Calculated properties

1. orthorhombic SrHfO3(010) on cubic SrS(100): r²SCAN+rVV10 work of separation 1.85 J/m², shortest distance across 2.56 Å, interface dipole -0.172 eV